Computed values

monoclinic Ga4 In2 P1 Sb5 [Pm] was studied in PBE, where its mean distance from Sb to its 4 nearest neighbours equals 2.737 Å.
The (001) surface of MnS [Fm-3m] (9.9 Å film) was studied in SevenNet-0 (machine-learned potential) (remark: not the ground state), where its surface energy equals 0.35 J/m2.
A (11-20) slab of trigonal Al1 N2 Sc1 [P3m1] (d_slab = 10.0 Å) was studied in LDA (remark: doubtful: it includes the strain energy of another functional's geometry), where its surface energy equals 1.68 J/m2.
hexagonal B1 Be1 Ti1 [P-6m2] was studied in PBEsol, where its density of states within about 0.4 eV of the Fermi level equals 0.428 states/eV per atom.
A nanosheet of beta-ZrNCl (thickness of 2 layers) was studied in r2SCAN+rVV10, where its electron affinity equals 4.74 eV.
Within PBE, a (010) slab of orthorhombic Co1 Fe1 [Cmmm] (d_slab = 16.1 Å) is found to have a surface energy of 2.25 J/m2.
Within PBE, Sn substituting for Cd (site 2 of 2) in MgCd2Zn3O6 [Cm] (1 in 6) is found to have a substitution energy of -0.22 eV.
Ge on the Si site in cubic Ni2 O4 Si1 [Fd-3m] (1-in-4 replacement) was studied in PBEsol, where its lattice constant a equals 8.067 Å, its mean distance from the doped site to its 4 nearest neighbours equals 1.791 Å and its change in volume per atom equals 1.712 %.